Ba2O6PrRu (space group C2/m) was studied in r²SCAN, where its electrons per atom (filled shells, O 2p) equals 5.0 and its band centre from the valence band top (filled shells, O 2p) equals -2.38 eV.
DyIS (space group Pmmn) was studied in r²SCAN+rVV10, where its electrons per atom (filled shells, Dy 5d) equals 1.8, its electrons per atom (filled shells, S 3p) equals 4.7, its band centre from the valence band top (filled shells, S 3p) equals -1.93 eV, its electrons per atom (filled shells, I 5p) equals 5.3 and its band centre from the valence band top (filled shells, I 5p) equals -1.20 eV.
Within r²SCAN, BaSrBiSbO6 (space group R3) is found to have an electrons per atom (filled shells, Ba 5p) of 5.9, a band centre from the valence band top (filled shells, Ba 5p) of -11.37 eV, an electrons per atom (filled shells, Bi 6s) of 1.8, a band centre from the valence band top (filled shells, Bi 6s) of -8.15 eV, an electrons per atom (filled shells, Bi 6p) of 1.3 and a band centre from the valence band top (filled shells, Bi 6p) of -4.49 eV.
Within r²SCAN, Gd2O5Pd2 (space group P42/m) is found to have an electrons per atom (filled shells, O 2p) of 4.9 and a band centre from the valence band top (filled shells, O 2p) of -3.51 eV.
ordered Hf0.5Ti0.5V2 (space group F-43m) was studied in r²SCAN, where its electrons per atom (filled shells, Hf 5d) equals 3.2, its band centre from the Fermi level (filled shells, Hf 5d) equals -1.31 eV, its electrons per atom (filled shells, Ti 3d) equals 2.8, its band centre from the Fermi level (filled shells, Ti 3d) equals -0.85 eV, its electrons per atom (filled shells, V 3d) equals 4.0 and its band centre from the Fermi level (filled shells, V 3d) equals -1.28 eV.
Within r²SCAN, Pd8ScTe2 (space group Immm) is found to have an electrons per atom (filled shells, Sc 3d) of 1.6, a band centre from the Fermi level (filled shells, Sc 3d) of -2.81 eV, an electrons per atom (filled shells, Pd 4d) of 9.3, a band centre from the Fermi level (filled shells, Pd 4d) of -2.96 eV, an electrons per atom (filled shells, Te 5s) of 1.7 and a band centre from the Fermi level (filled shells, Te 5s) of -12.77 eV.
Mo3NPdPt (space group P213) was studied in r²SCAN, where its electrons per atom (filled shells, N 2p) equals 4.0 and its band centre from the Fermi level (filled shells, N 2p) equals -6.10 eV.
NiSn2Y (space group Immm) was studied in r²SCAN, where its electrons per atom (filled shells, Y 4d) equals 2.2, its band centre from the Fermi level (filled shells, Y 4d) equals -2.51 eV, its electrons per atom (filled shells, Ni 3d) equals 8.9, its band centre from the Fermi level (filled shells, Ni 3d) equals -2.12 eV, its electrons per atom (filled shells, Sn 5s) equals 1.4 and its band centre from the Fermi level (filled shells, Sn 5s) equals -7.87 eV.
IrZnGe (space group P4/nmm) was studied in r²SCAN, where its electrons per atom (filled shells, Ge 4p) equals 3.1 and its band centre from the Fermi level (filled shells, Ge 4p) equals -4.21 eV.
Within r²SCAN, Au3Sr (space group Pnma) is found to have an electrons per atom (filled shells, Au 5d) of 9.8 and a band centre from the Fermi level (filled shells, Au 5d) of -4.38 eV.
C7H6FNO4 (space group C2/c) was studied in r²SCAN+rVV10, where its electrons per atom (filled shells, C 2p) equals 2.5, its band centre from the valence band top (filled shells, C 2p) equals -5.03 eV, its electrons per atom (filled shells, H 1s) equals 0.5, its band centre from the valence band top (filled shells, H 1s) equals -6.36 eV, its electrons per atom (filled shells, O 2p) equals 4.7 and its band centre from the valence band top (filled shells, O 2p) equals -2.94 eV.
YbBeH4 (space group C2/c) was studied in r²SCAN, where its electrons per atom (filled shells, Yb 5d) equals 1.5, its band centre from the Fermi level (filled shells, Yb 5d) equals -5.67 eV, its electrons per atom (filled shells, Yb 4f) equals 13.8, its band centre from the Fermi level (filled shells, Yb 4f) equals -0.27 eV, its electrons per atom (filled shells, H 1s) equals 1.0 and its band centre from the Fermi level (filled shells, H 1s) equals -5.74 eV.
Within r²SCAN, AcB2F10H (space group P21/m) is found to have an electrons per atom (filled shells, Ac 6d) of 0.8, a band centre from the valence band top (filled shells, Ac 6d) of -2.55 eV, an electrons per atom (filled shells, Ac 5f) of 0.4, a band centre from the valence band top (filled shells, Ac 5f) of -1.71 eV, an electrons per atom (filled shells, B 2p) of 0.8 and a band centre from the valence band top (filled shells, B 2p) of -4.46 eV.
Within r²SCAN+rVV10, In2I2Br (space group P1) is found to have an electrons per atom (filled shells, In 5s) of 1.7, a band centre from the valence band top (filled shells, In 5s) of -3.20 eV, an electrons per atom (filled shells, In 5p) of 1.1, an electrons per atom (filled shells, I 5p) of 5.2, a band centre from the valence band top (filled shells, I 5p) of -2.18 eV and an electrons per atom (filled shells, Br 4p) of 5.3.
scheelite-type H4NO4Re was studied in r²SCAN+rVV10, where its electrons per atom (filled shells, N 2p) equals 4.2, its band centre from the valence band top (filled shells, N 2p) equals -5.92 eV, its electrons per atom (filled shells, H 1s) equals 0.4, its band centre from the valence band top (filled shells, H 1s) equals -6.13 eV, its electrons per atom (filled shells, Re 5d) equals 3.9 and its band centre from the valence band top (filled shells, Re 5d) equals -3.77 eV.
MgRh2Sc (space group P4/mmm) was studied in r²SCAN, where its electrons per atom (filled shells, Sc 3d) equals 1.8, its band centre from the Fermi level (filled shells, Sc 3d) equals -2.30 eV, its electrons per atom (filled shells, Rh 4d) equals 8.6 and its band centre from the Fermi level (filled shells, Rh 4d) equals -2.19 eV.
Within r²SCAN, Bi2CoTi4 (space group I4/mcm) is found to have an electrons per atom (filled shells, Ti 3d) of 2.9, a band centre from the Fermi level (filled shells, Ti 3d) of -1.57 eV, an electrons per atom (filled shells, Co 3d) of 7.8, a band centre from the Fermi level (filled shells, Co 3d) of -2.34 eV, an electrons per atom (filled shells, Bi 6s) of 1.7 and a band centre from the Fermi level (filled shells, Bi 6s) of -11.33 eV.
Within r²SCAN, AgCu4Pd (space group F-43m) is found to have an electrons per atom (filled shells, Pd 4d) of 9.5, a band centre from the Fermi level (filled shells, Pd 4d) of -2.46 eV, an electrons per atom (filled shells, Cu 3d) of 9.8, a band centre from the Fermi level (filled shells, Cu 3d) of -2.82 eV, an electrons per atom (filled shells, Ag 4d) of 9.8 and a band centre from the Fermi level (filled shells, Ag 4d) of -4.74 eV.
Within r²SCAN, As2FeZr (space group P4/nmm) is found to have an electrons per atom (filled shells, As 4p) of 3.7 and a band centre from the Fermi level (filled shells, As 4p) of -4.60 eV.
baria (space group P63/mmc) was studied in r²SCAN+rVV10, where its electrons per atom (filled shells, Ba 5p) equals 6.0, its band centre from the valence band top (filled shells, Ba 5p) equals -10.96 eV, its electrons per atom (filled shells, O 2p) equals 5.4 and its band centre from the valence band top (filled shells, O 2p) equals -1.02 eV.
Within r²SCAN, AlB4V (space group P6/mmm) is found to have an electrons per atom (filled shells, V 3d) of 3.8, a band centre from the Fermi level (filled shells, V 3d) of -3.02 eV, an electrons per atom (filled shells, Al 3p) of 1.4, a band centre from the Fermi level (filled shells, Al 3p) of -8.86 eV, an electrons per atom (filled shells, B 2p) of 2.7 and a band centre from the Fermi level (filled shells, B 2p) of -6.00 eV.
PtRh2Y3 (space group P4/mmm) was studied in r²SCAN, where its electrons per atom (filled shells, Y 4d) equals 2.0, its band centre from the Fermi level (filled shells, Y 4d) equals -2.73 eV, its electrons per atom (filled shells, Rh 4d) equals 8.4, its band centre from the Fermi level (filled shells, Rh 4d) equals -2.46 eV, its electrons per atom (filled shells, Pt 5d) equals 9.0 and its band centre from the Fermi level (filled shells, Pt 5d) equals -3.68 eV.
La4In5 (space group P63/mcm) was studied in r²SCAN, where its electrons per atom (filled shells, La 5d) equals 2.3, its band centre from the Fermi level (filled shells, La 5d) equals -1.65 eV, its electrons per atom (filled shells, La 4f) equals 0.1, its band centre from the Fermi level (filled shells, La 4f) equals -0.97 eV, its electrons per atom (filled shells, In 5s) equals 1.2 and its band centre from the Fermi level (filled shells, In 5s) equals -5.16 eV.
Mn3NRu (space group Pmmm) was studied in r²SCAN, where its electrons per atom (filled shells, Mn 3d) equals 5.5, its band centre from the Fermi level (filled shells, Mn 3d) equals -3.07 eV, its electrons per atom (filled shells, Ru 4d) equals 7.5, its band centre from the Fermi level (filled shells, Ru 4d) equals -2.40 eV, its electrons per atom (filled shells, N 2p) equals 4.4 and its band centre from the Fermi level (filled shells, N 2p) equals -5.84 eV.
Within r²SCAN, Ga8RuU2 (space group P4/mmm) is found to have an electrons per atom (filled shells, U 6d) of 3.2, a band centre from the Fermi level (filled shells, U 6d) of -3.06 eV, an electrons per atom (filled shells, U 5f) of 2.9, a band centre from the Fermi level (filled shells, U 5f) of -0.83 eV, an electrons per atom (filled shells, Ru 4d) of 7.5 and a band centre from the Fermi level (filled shells, Ru 4d) of -2.35 eV.
Within r²SCAN, ordered In0.25Ga0.75N (space group Cm) is found to have an electrons per atom (filled shells, Ga 4p) of 0.9, a band centre from the valence band top (filled shells, Ga 4p) of -3.38 eV, an electrons per atom (filled shells, N 2p) of 4.2 and a band centre from the valence band top (filled shells, N 2p) of -2.78 eV.
Ca4N4Si (space group P-1) was studied in r²SCAN, where its electrons per atom (filled shells, Si 3p) equals 1.1, its band centre from the valence band top (filled shells, Si 3p) equals -3.30 eV, its electrons per atom (filled shells, N 2p) equals 4.7 and its band centre from the valence band top (filled shells, N 2p) equals -1.67 eV.
Within r²SCAN, Co3GaPr3 (space group Cmcm) is found to have an electrons per atom (filled shells, Ga 4p) of 2.4 and a band centre from the Fermi level (filled shells, Ga 4p) of -2.37 eV.
RhGeS3 (space group C2/m) was studied in r²SCAN+rVV10, where its electrons per atom (filled shells, Rh 4d) equals 8.0, its band centre from the valence band top (filled shells, Rh 4d) equals -2.57 eV, its electrons per atom (filled shells, Ge 4s) equals 1.2, its band centre from the valence band top (filled shells, Ge 4s) equals -11.02 eV, its electrons per atom (filled shells, Ge 4p) equals 2.2 and its electrons per atom (filled shells, S 3p) equals 4.4.
Rb2SnSi3O9 (space group P63/m) was studied in r²SCAN, where its electrons per atom (filled shells, Si 3p) equals 0.9, its band centre from the valence band top (filled shells, Si 3p) equals -4.31 eV, its electrons per atom (filled shells, O 2p) equals 5.2 and its band centre from the valence band top (filled shells, O 2p) equals -2.49 eV.
Within r²SCAN+U, Mn6O11Sr (space group Cmc21) is found to have an electrons per atom (filled shells, Mn 3d) of 4.9, a band centre from the valence band top (filled shells, Mn 3d) of -4.38 eV, an electrons per atom (filled shells, O 2p) of 5.0 and a band centre from the valence band top (filled shells, O 2p) of -4.06 eV.
Ga5La4Sc (space group P4/mmm) was studied in r²SCAN, where its electrons per atom (filled shells, La 5d) equals 2.2, its band centre from the Fermi level (filled shells, La 5d) equals -1.91 eV, its electrons per atom (filled shells, La 4f) equals 0.2, its band centre from the Fermi level (filled shells, La 4f) equals -1.01 eV, its electrons per atom (filled shells, Sc 3d) equals 1.8 and its band centre from the Fermi level (filled shells, Sc 3d) equals -1.77 eV.